* tailed-C7 adsorbed on Ru(10-15), tailed-C7: a ring of six bare carbon atoms with a seventh on it: rev-vdW-DF2 (remark: this method missed its lab check) ΔE_f [CH4(g)/H2(g) reference] 10.33 eV
* MoH2(cyclo[C(CH2CH2)CHCHCHCH])(EtCp) adsorbed on Mo(110): r2SCAN+rVV10//rev-vdW-DF2 (remark: the same calculation in rev-vdW-DF2 missed its lab check) ΔE_f (vs. Mo(s), CH4(g), H2(g)) 10.73 eV
* water interstitial (H2O or 2 OH) in a-InGaZnO4 (low density, 4.75 g cm⁻³), at a site beside a void where it rests at charge 0 as two hydroxyls, with O bonded to In at 2.08 Å, In at 2.10 Å, and O bonded to In at 2.03 Å, Fermi level at the conduction band minimum, against water vapour: HISS (remark: a learned potential made the glass; not checked against measurements, and a related check on crystals missed; without dispersion; one site in one model) defect formation energy, q = 0 -1.85 eV